Computed values

Task: estimate the r2SCAN with spin-orbit coupling result for zirconium nickel stannide half-Heusler (temperature: 300, doping: 20).
Answer: conductivity effective mass at an electron concentration of 10²⁰ cm⁻³ and 300 K 0.62 m₀, doping-optimized n-type power factor at 300 K for a 10 fs scattering time 15.2 μW/(cm K²), peak thermoelectric power factor (PF) for electrons along the most favorable axis at 300 K with a constant relaxation time of 10 fs 15.2 μW/(cm K²), p-type conductivity mass at 300 K and a doping level of 10²⁰ cm⁻³ 0.99 m₀, power factor S²σ at optimal hole doping at 300 K for a relaxation time of 10 fs 19.3 μW/(cm K²) and maximum p-type power factor along the best axis at 300 K (τ = 10 fs) 19.3 μW/(cm K²)

Q: What does r²SCAN give for S12A7 [P1]?
A: The shear modulus G is 49 GPa and the Young's modulus is 125 GPa.

Task: estimate the r2SCAN+rVV10 result for lutetium sesquisulfide [Fddd].
Answer: formation energy per atom -2.3 eV atom⁻¹

Q: What does r2SCAN+rVV10 give for PmCdF₅(001) surface [P1̄]?
A: The surface energy γ is 0.8 J m⁻².

Task: estimate the r²SCAN result for CaThSi2 [C2/c].
Answer: volume per atom 24 Å3/atom

Q: What does r²SCAN give for Ti₁₂Pt₂Au₄C₉ [C2/m]?
A: The formation energy per atom is -0.9 eV atom⁻¹.

Q: What does HSEsol give for Zn₃₀OTe₂₄S₅ [P1]?
A: The theoretical energy gap is 1.5 eV.

Q: What does r²SCAN give for BaCo₂Si₂ [Pnma]?
A: The crystallographic density D_x is 5.05 g/cm³ and the cohesive energy per atom is 4.39 eV atom⁻¹.

Task: estimate the r²SCAN result for CaCoAlO₄ [Pnma].
Answer: shear modulus G 131 GPa and Young's modulus 324 GPa

Q: What does r²SCAN give for ZrPd₆Zn [P4/mmm]?
A: The theoretical energy gap is 0.0 eV.

Task: estimate the r2SCAN+rVV10 result for Tl2GaCl9 [C2221].
Answer: volume per atom 29 Å3/atom

Task: estimate the HSE result for SrMg2N2 [Pnma].
Answer: magnetization M 0.0 μB per atom